At the PBEsol, quasi-harmonic to first order level, AlSi2Yb2 (#127) shows a PBEsol coefficient of linear thermal expansion (CLTE) at 300 K, averaged over the three axes of 12.8 ×10⁻⁶ K⁻¹, an average αL (PBEsol, 300–1000 K) of 13.7 ×10⁻⁶ K⁻¹, a Grüneisen γ (PBEsol, 300 K) of 1.46 and a (∂P/∂T)_V at 300 K from PBEsol of 2.97 MPa/K.

At the PBEsol, quasi-harmonic to first order level, SSbU (#129) shows a PBEsol coefficient of linear thermal expansion (CLTE) at 300 K, averaged over the three axes of 11.8 ×10⁻⁶ K⁻¹, an average αL (PBEsol, 300–1000 K) of 12.9 ×10⁻⁶ K⁻¹, a Grüneisen γ (PBEsol, 300 K) of 1.63 and a (∂P/∂T)_V at 300 K from PBEsol of 3.05 MPa/K.

According to PBEsol, quasi-harmonic to first order, CuN2P (#122) has a PBEsol coefficient of linear thermal expansion (CLTE) at 300 K, averaged over the three axes of 7.0 ×10⁻⁶ K⁻¹, an average αL (PBEsol, 300–1000 K) of 8.6 ×10⁻⁶ K⁻¹, a Grüneisen γ (PBEsol, 300 K) of 1.62 and a (∂P/∂T)_V at 300 K from PBEsol of 4.57 MPa/K.